Calculated properties

Ba$_{3}$CoI$_{2}$O$_{3}$ [P$\bar{6}$m2, #187] by r²SCAN+U => heat of formation -2.31 eV/atom
ZrVF6 [Fm-3m] by r²SCAN+rVV10 => heat of formation -3.67 eV/atom
AlCrLa$_{2}$O$_{6}$ [R$\bar{3}$, #148] by r²SCAN+U => heat of formation -3.45 eV/atom
B$_{2}$NiO$_{6}$Zr [R$\bar{3}$, #148] by PBE => heat of formation -2.32 eV/atom
Co$_{2}$O$_{6}$Sr [P$\bar{3}$1m, #162] by r²SCAN => heat of formation -1.43 eV/atom
LiRbCl2 [No. 63] by r²SCAN => heat of formation -2.16 eV/atom
Cs$_{2}$Hf$_{6}$O$_{13}$ [C2/m, #12] by r²SCANh => heat of formation -3.50 eV/atom
CoK$_{2}$O$_{2}$ [Cmcm, #63] by r²SCAN+rVV10 => heat of formation -1.29 eV/atom
AsBaGePd$_{2}$ [I4/mmm, #139] by r²SCAN => heat of formation -0.78 eV/atom
Be$_{2}$C$_{2}$Ta [P$\bar{3}$m1, #164], nonmagnetic calculation by PBE => heat of formation -0.33 eV/atom
CsKTe$_{2}$ [Fm$\bar{3}$m, #225] by PBE => heat of formation -0.55 eV/atom
As$_{2}$FeV [P2$_{1}$/m, #11] by r²SCAN => heat of formation -0.35 eV/atom
Cl$_{3}$CrH$_{4}$N [P$\bar{1}$, #2] by r²SCAN+rVV10 => heat of formation -0.96 eV/atom
AuPt$_{2}$Y [P4/mmm, #123] by r²SCAN => heat of formation -0.96 eV/atom
CaHgO$_{2}$ [R$\bar{3}$m, #166] by HSEsol => heat of formation -1.82 eV/atom
MgS$_{3}$TeZn$_{3}$ [Cm, #8] by r²SCAN+rVV10 => heat of formation -0.97 eV/atom
Cd$_{3}$Hg$_{2}$O$_{5}$ [Cmcm, #63] by r²SCAN => heat of formation -0.91 eV/atom
Ba1 Ni1 O4 Pr1 [P4/nmm, tetragonal] by r²SCAN => heat of formation -2.48 eV/atom
Ga$_{2}$Nb$_{2}$Sc [P4/nmm, #129] by PBE => heat of formation -0.36 eV/atom
Ga$_{2}$HgS$_{4}$ [I$\bar{4}$, #82] by HSEsol => heat of formation -0.68 eV/atom
Fe$_{2}$S$_{2}$Tl [I4/mmm, #139] by r²SCAN => heat of formation -0.43 eV/atom
TlInZr2Te4 [P-3m1] by r²SCAN => heat of formation -0.78 eV/atom
BiCaF$_{6}$ [R$\bar{3}$, #148] by r²SCAN => heat of formation -2.91 eV/atom
monoclinic NaNiO$_{2}$ by r²SCAN+rVV10 => heat of formation -1.45 eV/atom